Simulation summary

1. chromium tungsten nitride CrWN2 in P4/mmm, tetragonal: DFT (PBEsol) near-Fermi-level density of states (DOS, window half-width ≈ 0.2 eV) 0.642 states/eV per atom, mean carrier speed at the Fermi energy 4.528 10⁵ m/s, spin polarization near the Fermi level 7.24 %, maximum local spin moment 2.278 μ_B
2. Au2Na in Fd-3m: DFT (LDA) near-Fermi-level density of states (DOS, window half-width ≈ 0.2 eV) 0.234 states/eV per atom
3. barium zirconium oxide BaZr3O6 in P4/mmm, tetragonal: DFT (PBEsol) near-Fermi-level density of states (DOS, window half-width ≈ 0.2 eV) 0.534 states/eV per atom
4. B1 silver(I) fluoride: TPSS (remark: doubtful) near-Fermi-level density of states (DOS, window half-width ≈ 0.2 eV) 0.191 states/eV per atom
5. titanium monosilicide in Cmmm, orthorhombic, ε_biax = +1% in the (010) plane: DFT (r2SCAN) near-Fermi-level density of states (DOS, window half-width ≈ 0.2 eV) 0.506 states/eV per atom, mean carrier speed at the Fermi energy 4.739 10⁵ m/s, strain energy 1.523 meV atom⁻¹, average in-plane stress (tensile positive) 1.923 GPa
6. Ti in Im-3m: TPSS near-Fermi-level density of states (DOS, window half-width ≈ 0.2 eV) 2.297 states/eV per atom, mean carrier speed at the Fermi energy 2.925 10⁵ m/s
7. Ge1 N2 Zr1 in P4/mmm, tetragonal: DFT (r2SCAN) near-Fermi-level density of states (DOS, window half-width ≈ 0.2 eV) 0.367 states/eV per atom, mean carrier speed at the Fermi energy 7.005 10⁵ m/s
8. LiZrNbAg intermetallic in Pmm2, orthorhombic, ε_biax = +2% in the (100) plane: optB88-vdW near-Fermi-level density of states (DOS, window half-width ≈ 0.2 eV) 0.998 states/eV per atom
9. Ga3Al intermetallic in P4/mmm, tetragonal: DFT (PBE) near-Fermi-level density of states (DOS, window half-width ≈ 0.2 eV) 0.400 states/eV per atom
10. hafnium zirconium platinum phosphide HfZrPtP in P21/m, monoclinic, at the lattice parameters of HfZrNiP: DFT (PBEsol) near-Fermi-level density of states (DOS, window half-width ≈ 0.2 eV) 0.454 states/eV per atom
11. osmium in P63/mmc, hexagonal: DFT (r2SCAN) near-Fermi-level density of states (DOS, window half-width ≈ 0.2 eV) 0.554 states/eV per atom, mean carrier speed at the Fermi energy 8.213 10⁵ m/s
12. CoAl3 intermetallic in P4/mmm, tetragonal, (001)-plane biaxial strain: +2.4%, cell clamped out of plane: DFT (PBEsol) near-Fermi-level density of states (DOS, window half-width ≈ 0.2 eV) 0.518 states/eV per atom, mean carrier speed at the Fermi energy 5.302 10⁵ m/s, strain energy 13.73 meV atom⁻¹, average in-plane stress (tensile positive) 6.188 GPa
13. GaTaCGe in R3m: DFT (PBE) near-Fermi-level density of states (DOS, window half-width ≈ 0.2 eV) 0.387 states/eV per atom, mean carrier speed at the Fermi energy 6.794 10⁵ m/s
14. Co1 Ge1 Ni1 Si1 in P21, monoclinic, ε_biax = -1.5% in the (010) plane: DFT (PBE) near-Fermi-level density of states (DOS, window half-width ≈ 0.2 eV) 0.475 states/eV per atom, strain energy 4.280 meV atom⁻¹, average in-plane stress (tensile positive) -3.849 GPa
15. Ag2CuAl intermetallic in P3m1, trigonal, +0.8% [11-20] uniaxial strain: PBE+D3 near-Fermi-level density of states (DOS, window half-width ≈ 0.2 eV) 0.201 states/eV per atom
16. cobalt nickel boride CoNiB2 in Pmn21, orthorhombic, -1.5% [100] uniaxial strain: DFT (LDA) near-Fermi-level density of states (DOS, window half-width ≈ 0.2 eV) 0.452 states/eV per atom
17. scandium silver germanide ScAgGe in P-62m, hexagonal: DFT (PBEsol) near-Fermi-level density of states (DOS, window half-width ≈ 0.2 eV) 0.191 states/eV per atom
18. AuIn4 in C2/m, +2% biaxial strain in the (100) plane: DFT (PBEsol) near-Fermi-level density of states (DOS, window half-width ≈ 0.2 eV) 0.417 states/eV per atom, strain energy 4.174 meV atom⁻¹, average in-plane stress (tensile positive) 1.231 GPa
19. Mn2Fe2PtNi3 in Amm2, +1% uniaxial strain along [100]: WC near-Fermi-level density of states (DOS, window half-width ≈ 0.2 eV) 0.868 states/eV per atom, spin polarization near the Fermi level -33.45 %, maximum local spin moment 3.131 μ_B
20. B2 PdCu in Pm-3m, at 6 GPa: DFT (r2SCAN) (remark: doubtful) near-Fermi-level density of states (DOS, window half-width ≈ 0.2 eV) 0.563 states/eV per atom
21. Ge1 La1 Pt2 Sn1 in Pmm2, orthorhombic, +1.5% [001] uniaxial strain: DFT (PBEsol) near-Fermi-level density of states (DOS, window half-width ≈ 0.2 eV) 0.591 states/eV per atom
22. C1 Mo2 N3 Nb2 in P2/m, monoclinic, -2% [010] uniaxial strain: DFT (PBE) near-Fermi-level density of states (DOS, window half-width ≈ 0.2 eV) 0.289 states/eV per atom, strain energy 6.899 meV atom⁻¹, uniaxial stress σ (positive in tension) -10.52 GPa
23. PtCu5 intermetallic in Cmmm, orthorhombic, +1% [001] uniaxial strain: rev-vdW-DF2 near-Fermi-level density of states (DOS, window half-width ≈ 0.2 eV) 0.319 states/eV per atom
24. C1 N3 Nb2 Ta2 in I4/mmm, tetragonal, pressurized to 2.5 GPa: DFT (PBEsol) near-Fermi-level density of states (DOS, window half-width ≈ 0.2 eV) 0.442 states/eV per atom